DFT results

crystal, symmetry, functional, remark, formation energy from the elements [eV/atom]
WMn3Zn4, P4/mmm, MACE-MPA-0 (machine-learned potential), -, 0.16
Zn6S5Te, P3m1, MACE-MPA-0 (machine-learned potential), -, -0.72
InScAsI, P-6m2, PBE, doubtful: it includes the strain energy of another functional's geometry, -0.64
Be2NiCo, Fm-3m, r2SCAN+rVV10, doubtful: it includes the strain energy of another functional's geometry, -0.37
AgCuCl2, P-4m2, PBE+D3, doubtful: it relaxed to a cell whose proportions differ from the given one's by over 8%, -0.36
In5P2AsSb2, Cm, PBE+D3(BJ), doubtful: it includes the strain energy of another functional's geometry, -0.10
MnAu2, I4/mmm, PBE, doubtful: it includes the strain energy of another functional's geometry, -0.13
In3P2Sb, C2221, r2SCAN, doubtful: it includes the strain energy of another functional's geometry, -0.29
ordered PdGe0.5Si0.5, Pmn21, LDA, doubtful: it includes the strain energy of another functional's geometry, -0.55
Mg3PtSe2Te2, Pmmm, r2SCAN, -, -0.76
ordered Ta0.8Nb0.2C, R-3m, PBE, -, -0.65
Ga3Al3As2Sb4, Cm, PW91, doubtful: it includes the strain energy of another functional's geometry, -0.24
RbLiS, P4/nmm, RPBE, -, -1.25
ScYAl2N4, P-42m, PET-OMAD-S+D3(BJ) (machine-learned potential), -, -1.47
Na2Al2SiGe, P4mm, PBE, -, -0.15
Pb2Si3C4Ge, P3m1, SevenNet-l3i5 (machine-learned potential), doubtful: it includes the strain energy of another functional's geometry, 0.36
CdPbSSe, R3m, LDA, -, -0.44
Ga3ScO6, R32, PBEsol, -, -2.35
YGa2AlN4, P-42m, PET-MAD-S 1.6 (machine-learned potential), -, -1.01
Mo3Co, Pm-3n, LDA, doubtful: it includes the strain energy of another functional's geometry, 0.05
In4Al3GaS12, R3, PBEsol, doubtful: it includes the strain energy of another functional's geometry, -0.74
Hf2CoNi3Si4, C222, RPBE, doubtful: it includes the strain energy of another functional's geometry, -0.71
SrLa2Hf3O9, P-3m1, r2SCAN, doubtful: it includes the strain energy of another functional's geometry, -3.55
KLaH2, P-3m1, r2SCAN, -, -0.25